Computed values

Compound & System & Functional & Remark & Result \\
\hline
EtOH adsorbed on fluorinated monoclinic HfO2(-111), with 18.3 F per nm² & coverage 0.76 per nm², intact & rev-vdW-DF2//r²SCAN+rVV10 & not checked against measurements; the surface is metastable, as it has a lower form; a bond of the surface opens & adsorption energy (negative if bound) -1.22 eV \\
dicobalt hexacarbonyl tert-butylacetylene adsorbed on 4H-SiC(0001), with one OH on each top Si atom & coverage 0.56 per nm², intact & rev-vdW-DF2//r²SCAN+rVV10 & not checked against measurements; an idealized termination & adsorption energy (negative if bound) -0.71 eV \\
atomic N adsorbed on fluorinated anatase TiO2(101), with 5.2 terminal F and 5.2 bridging F per nm² & coverage 0.86 per nm² & ωB97M-V//r²SCAN+rVV10 & not checked against measurements; a bond of the surface opens & adsorption energy (negative if bound) -0.71 eV; adsorption energy E$_{ads}$, with ½ E(N$_2$) as the adsorbate reference 4.30 eV \\
Al(NMe2)3 adsorbed on bare Ge(100), with buckled dimers (p(2×2)) & coverage 0.78 per nm², intact & HSE06-D3//r²SCAN+rVV10 & the same calculation in r2SCAN+rVV10 missed its lab check; counts from the monomer, though the vapour can be largely dimers & adsorption energy (negative if bound) -2.85 eV \\
adsorbed CH$_3$N(CH$_3$)CH$_2$C(CH$_3$)O on Ni–Si-terminated NiSi(010) (lattice constants ordered b < a < c) & - & r²SCAN+rVV10//rev-vdW-DF2 & the same calculation in rev-vdW-DF2 missed its lab check & adsorption energy E$_{ads}$ (negative = bound) -3.40 eV; formation energy with CH$_4$(g), H$_2$O(g), NH$_3$(g) and H$_2$(g) as reference species 2.71 eV \\
atomic H adsorbed on hydroxylated α-Al2O3(0001), with 15.3 bridging OH per nm² & coverage 0.73 per nm² & r²SCAN+rVV10 & not checked against measurements & adsorption energy (negative if bound) -0.16 eV; adsorption energy E$_{ads}$, with ½ E(H$_2$) as the adsorbate reference 2.17 eV \\
Zn(C2H5)(hfac) adsorbed on Ru(0001) & hfac: hexafluoroacetylacetonate & optB88-vdW//rev-vdW-DF2 & the same calculation in rev-vdW-DF2 missed its lab check & adsorption energy E$_{ads}$ (negative = bound) -2.99 eV; E$_f$ [Zn(s)/CH$_4$(g)/H$_2$O(g)/HF(g)/H$_2$(g) references] 7.96 eV \\
B$_2$H$_6$ on Si(100)-(2×1) with each dimer atom capped by a single Cl & coverage 0.85 per nm², intact & rev-vdW-DF2//r²SCAN+rVV10 & not checked against measurements & adsorption energy (negative if bound) -0.17 eV \\